Calculated properties

Calculations on Hf₉In₂Ga₂₅ (I4/mmm) (far pair) with MACE-MPA-0 (machine-learned potential) yield an interaction energy of the pair (negative for attraction) of 0.011 eV.